Computed values

Within LDA on r2SCAN+rVV10 geometries, a freestanding Hf0.5Zr0.5O2 membrane with (100) faces and 6 cation layers, derived from the polar oIII polymorph (Pca2_1) (polar axis c, Hf and Zr in alternate planes, 1×2 cell, bare, doped with 1 La for Hf and 1 interstitial H per 51 Å² cell, dopants in the outermost cation layer at the face with the lower vacuum level before doping) (remark: not checked against measurements; the doped film is only metastable) is found to have a solution energy (taking up hexagonal La2O3 and H2O and giving off monoclinic HfO2) of -2.223 eV per La and a change on doping in the vacuum-level step (face with the higher vacuum level before doping minus face with the lower vacuum level before doping) of 0.97 eV.
a freestanding HfO2 membrane with (101) faces and 6 cation layers, derived from the tetragonal P42/nmc polymorph (indexed on a 3.6 × 3.6 × 5.2 Å cell, bare, doped with 1 La for Hf and 1 F for O per 45 Å² cell, dopants in the second cation layer) was studied in r2SCAN+rVV10 (remark: not checked against measurements; the doped film is only metastable), where its solution energy (taking up hexagonal La2O3 and HF and giving off monoclinic HfO2 and H2O) equals -1.188 eV per La and its change on doping in the vacuum-level step (face near the dopants minus far face) equals 0.41 eV.
a freestanding ZrO2 membrane with (101) faces and 6 cation layers, derived from the tetragonal P42/nmc polymorph (2 La on Zr sites and 1 O vacancy per 45 Å² cell, dopants in the innermost layers, clean surfaces, indices of the 3.6 × 3.6 × 5.2 Å bulk cell) was studied in one-shot HSE06 on r2SCAN+rVV10 orbitals and geometries (remark: not checked against measurements; the doped film is only metastable), where its solution energy (taking up hexagonal La2O3 and giving off monoclinic ZrO2) equals -0.01 eV per La.